## amorphous In-Ga-O with In:Ga = 1:2, Ga atom (bonded to 4 O at 1.77 to 1.94 Å), quenched sample no. 4, free of defects
LAK on r2SCAN geometries results
remark: such values missed their lab check; a learned potential made the glass
C_Q(⁷¹Ga): 22.4 MHz

## amorphous Ga-Zn-O with Ga:Zn = 2:1, Ga atom (with a share of the trapped electrons; neighbours O at 1.86, 1.87 and 1.92 Å; nearest metal Ga at 2.43 Å; 1.75 Å from the defect) at an O vacancy (charge 0; the missing O was bonded to 2 Ga and 1 Zn; nearest metals Ga at 1.4 Å, Ga at 1.7 Å, Zn at 2.3 Å, Ga at 3.1 Å and Ga at 3.1 Å)
DFT-r2SCAN results
remark: such values missed their lab check; a learned potential made the glass
C_Q(⁷¹Ga): 11.3 MHz
asymmetry parameter of the nuclear quadrupole interaction: 0.67

## amorphous In-Ga-Zn oxide (In:Ga:Zn = 1:4:1), Ga atom (bonded to 5 O at 1.87 to 2.05 Å), defect-free, quenched sample 5
r2SCAN with semicore states results
remark: such values missed their lab check; a learned potential made the glass; the sign means little, as η is near 1
C_Q(⁷¹Ga): -5.9 MHz

## amorphous In-Ga-O with In:Ga = 1:5, Ga atom (bonded to 4 O; 2.67 Å from the defect) at interstitial H (charge -1; as H on metal; nearest metals Ga at 1.5 Å, Ga at 2.6 Å, Ga at 2.7 Å, In at 2.8 Å and Ga at 3.1 Å)
DFT-r2SCAN results
remark: such values missed their lab check; a learned potential made the glass; usually not the lowest form at this charge; includes a lasting rearrangement of the glass
C_Q(⁷¹Ga): 19.7 MHz
asymmetry parameter of the nuclear quadrupole interaction: 0.67

## amorphous In-Ga-O with In:Ga = 1:1, Ga atom (bonded to 4 O; 3.32 Å from the defect) at interstitial H (charge -1; as H on metal; nearest metals In at 1.8 Å, In at 2.1 Å, In at 3.1 Å, Ga at 3.3 Å and Ga at 3.3 Å)
DFT-r2SCAN results
remark: such values missed their lab check; a learned potential made the glass; usually not the lowest form at this charge; includes a lasting rearrangement of the glass
C_Q(⁷¹Ga): -8.5 MHz
asymmetry parameter of the nuclear quadrupole interaction: 0.70

## amorphous In-Ga-Zn-O (In:Ga:Zn = 1:1:2), Ga atom (bonded to 4 O; 3.63 Å from the defect) at interstitial H (charge -1; as H on metal; nearest metals Zn at 1.7 Å, In at 2.0 Å, In at 2.8 Å, Zn at 3.1 Å and Ga at 3.4 Å)
LAK on r2SCAN geometries results
remark: such values missed their lab check; a learned potential made the glass; usually not the lowest form at this charge
C_Q(⁷¹Ga): 17.4 MHz

## amorphous In-Ga-Zn-O (In:Ga:Zn = 3:2:1), Ga atom (bonded to 5 O; 3.21 Å from the defect) at an O vacancy holding one H (charge -1; as H on metal; the missing O was bonded to 2 In and 2 Ga; nearest metals Ga at 1.6 Å, Ga at 1.7 Å, In at 2.5 Å, In at 2.9 Å and In at 3.5 Å)
HSE06 on r2SCAN geometries results
remark: such values missed their lab check; a learned potential made the glass; metals trap two of the electrons, and in HSE06 such forms are almost never as stable as charge +1; includes a lasting rearrangement of the glass
C_Q(⁷¹Ga): 6.2 MHz

## Ga2O3 with an amorphous structure, Ga atom (neighbours O at 1.90, 1.93 and 1.99 Å; H at 1.51 Å; nearest metal Ga at 2.94 Å; 1.51 Å from the defect) at an O vacancy holding one H (charge +1; as H on metal; the missing O was bonded to 3 Ga; nearest metals Ga at 1.6 Å, Ga at 2.8 Å, Ga at 3.0 Å, Ga at 3.1 Å and Ga at 3.3 Å)
HSE06 on r2SCAN geometries results
remark: such values missed their lab check; a learned potential made the glass; the sign means little, as η is near 1
C_Q(⁷¹Ga): 41.9 MHz
asymmetry parameter of the nuclear quadrupole interaction: 0.94

## amorphous Ga-Zn oxide (Ga:Zn = 1:1), Ga atom (bonded to 4 O; 3.87 Å from the defect) at an O vacancy holding one H (charge +1; as H on metal; the missing O was bonded to 1 Ga and 2 Zn; nearest metals Zn at 1.6 Å, Zn at 1.9 Å, Ga at 2.8 Å, Ga at 3.2 Å and Ga at 3.4 Å)
LAK on r2SCAN geometries results
remark: such values missed their lab check; a learned potential made the glass; includes a lasting rearrangement of the glass
C_Q(⁷¹Ga): 12.7 MHz

## amorphous In-Ga-Zn-O (In:Ga:Zn = 2:3:1), Ga atom (bonded to 4 O; 3.29 Å from the defect) at an O vacancy holding two H (charge +2; as one H on metal and a hydroxyl; the missing O was bonded to 1 In, 2 Ga and 1 Zn; nearest metals Ga at 1.8 Å, Ga at 2.3 Å, In at 2.4 Å, Zn at 2.8 Å and Ga at 3.4 Å)
DFT-r2SCAN results
remark: such values missed their lab check; a learned potential made the glass; the sign means little, as η is near 1
C_Q(⁷¹Ga): 17.4 MHz
asymmetry parameter of the nuclear quadrupole interaction: 0.92

## amorphous In-Ga-Zn oxide (In:Ga:Zn = 10:1:1), Ga atom (bonded to 4 O; 2.72 Å from the defect) at interstitial H (charge -1; as a hydroxyl; nearest metals Ga at 2.7 Å, Zn at 2.7 Å, In at 2.8 Å, In at 3.0 Å and In at 3.2 Å)
LAK on r2SCAN geometries results
remark: such values missed their lab check; a learned potential made the glass; it may ionize in a larger cell; metals trap two of the electrons, and in HSE06 such forms are almost never as stable as charge +1; includes a lasting rearrangement of the glass
C_Q(⁷¹Ga): -11.9 MHz

## amorphous In-Ga-Zn-O (In:Ga:Zn = 2:1:2), Ga atom (bonded to 4 O; 3.94 Å from the defect) at an O vacancy holding one H (charge +1; as H on metal; the missing O was bonded to 2 In and 1 Zn; nearest metals In at 2.0 Å, Zn at 2.1 Å, In at 2.1 Å, Zn at 2.9 Å and Ga at 3.6 Å)
DFT-r2SCAN results
remark: such values missed their lab check; a learned potential made the glass
C_Q(⁷¹Ga): -17.4 MHz
asymmetry parameter of the nuclear quadrupole interaction: 0.25